DFT results

compound & symmetry & theory & result \\
\hline
NpHgSr2O6 & C2/m & r2SCAN shifted to the HSE06 gap & static index of refraction (electronic only) 2.14; high-frequency dielectric constant ε_∞ 4.58; 589 nm refractive index 2.23; double refraction at long wavelengths 0.064; refractive-index anisotropy at 589 nm 0.085; Abbe coefficient 17 \\
C17H16N2O5 & Cc & r2SCAN+rVV10 shifted to the HSE06 gap & static index of refraction (electronic only) 1.75; high-frequency dielectric constant ε_∞ 3.05; 589 nm refractive index 1.80; double refraction at long wavelengths 0.227; refractive-index anisotropy at 589 nm 0.265; direct absorption edge (α = 1 μm⁻¹) 2.50 eV \\
CsCa2Cr2H11 & I4/mmm & r2SCAN shifted to the HSE06 gap & static index of refraction (electronic only) 1.84; high-frequency dielectric constant ε_∞ 3.37; 589 nm refractive index 1.88; double refraction at long wavelengths 0.008; refractive-index anisotropy at 589 nm 0.010; Abbe coefficient 27 \\
KBa4Sb3O12 & Im-3m & r2SCAN shifted to the HSE06 gap & static index of refraction (electronic only) 1.94; high-frequency dielectric constant ε_∞ 3.78; 589 nm refractive index 1.98; Abbe coefficient 37; direct absorption edge (α = 1 μm⁻¹) 4.52 eV; calculated onset energy in excess of the band gap E_g 0.60 eV \\
TaK2FrTe4 & I-42m & r2SCAN+rVV10 shifted to the HSE06 gap & static index of refraction (electronic only) 2.34; high-frequency dielectric constant ε_∞ 5.48; 589 nm refractive index 2.82; double refraction at long wavelengths 0.018; refractive-index anisotropy at 589 nm 0.001; direct absorption edge (α = 1 μm⁻¹) 1.95 eV \\
LiInMo2O8 & C2/c & r2SCAN shifted to the HSE06 gap & static index of refraction (electronic only) 2.23; high-frequency dielectric constant ε_∞ 4.97; 589 nm refractive index 2.31; double refraction at long wavelengths 0.079; refractive-index anisotropy at 589 nm 0.086; Abbe coefficient 21 \\
LiCa2FeN2 & P42/mnm & r2SCAN shifted to the HSE06 gap & static index of refraction (electronic only) 2.59; high-frequency dielectric constant ε_∞ 6.69; 589 nm refractive index 3.31; double refraction at long wavelengths 0.023; refractive-index anisotropy at 589 nm 0.389; direct absorption edge (α = 1 μm⁻¹) 2.09 eV \\
Sc2CaO4 & Fd-3m & r2SCAN shifted to the HSE06 gap & static index of refraction (electronic only) 1.88; high-frequency dielectric constant ε_∞ 3.55; 589 nm refractive index 1.92; Abbe coefficient 41; direct absorption edge (α = 1 μm⁻¹) 5.92 eV; calculated onset energy in excess of the band gap E_g 0.35 eV \\
double perovskite UZnBa2O6 & - & r2SCAN shifted to the HSE06 gap & static index of refraction (electronic only) 2.05; high-frequency dielectric constant ε_∞ 4.21; 589 nm refractive index 2.10; Abbe coefficient 32; direct absorption edge (α = 1 μm⁻¹) 4.53 eV; calculated onset energy in excess of the band gap E_g 0.91 eV \\
PmNaK2Br6 & P21/c & r2SCAN+rVV10 shifted to the HSE06 gap & static index of refraction (electronic only) 1.75; high-frequency dielectric constant ε_∞ 3.07; 589 nm refractive index 1.79; double refraction at long wavelengths 0.007; refractive-index anisotropy at 589 nm 0.007; Abbe coefficient 31 \\
FeNa4H6 & P4/mnc & r2SCAN shifted to the HSE06 gap & static index of refraction (electronic only) 1.70; high-frequency dielectric constant ε_∞ 2.90; 589 nm refractive index 1.75; double refraction at long wavelengths 0.015; refractive-index anisotropy at 589 nm 0.019; Abbe coefficient 21 \\
Li10N3Br & P-6m2 & r2SCAN shifted to the HSE06 gap & static index of refraction (electronic only) 2.05; high-frequency dielectric constant ε_∞ 4.20; 589 nm refractive index 2.20; double refraction at long wavelengths 0.004; refractive-index anisotropy at 589 nm 0.017; direct absorption edge (α = 1 μm⁻¹) 2.95 eV \\
C12H22N4O2 & Fdd2 & r2SCAN+rVV10 shifted to the HSE06 gap & static index of refraction (electronic only) 1.69; high-frequency dielectric constant ε_∞ 2.86; 589 nm refractive index 1.74; double refraction at long wavelengths 0.226; refractive-index anisotropy at 589 nm 0.273; Abbe coefficient 19 \\
Sr2P2Se6 & P21/c & r2SCAN+rVV10 shifted to the HSE06 gap & static index of refraction (electronic only) 2.45; high-frequency dielectric constant ε_∞ 6.01; 589 nm refractive index 2.60; double refraction at long wavelengths 0.088; refractive-index anisotropy at 589 nm 0.098; Abbe coefficient 12 \\
C13H17ClN4O & P-1 & r2SCAN+rVV10 shifted to the HSE06 gap & static index of refraction (electronic only) 1.73; high-frequency dielectric constant ε_∞ 3.00; 589 nm refractive index 1.78; double refraction at long wavelengths 0.384; refractive-index anisotropy at 589 nm 0.461; Abbe coefficient 17 \\
AlY3Te6 & Cmc21 & r2SCAN+rVV10 shifted to the HSE06 gap & static index of refraction (electronic only) 2.89; high-frequency dielectric constant ε_∞ 8.35; 589 nm refractive index 3.44; double refraction at long wavelengths 0.082; refractive-index anisotropy at 589 nm 0.099; direct absorption edge (α = 1 μm⁻¹) 1.95 eV \\